DFT results

- K2C3O5N4 (space group P21/c): DFT-r2SCAN effective mass of electrons 6.30 m0
- Li2CrCl4 (space group C2/c): r2SCAN+U effective mass of electrons 2.50 m0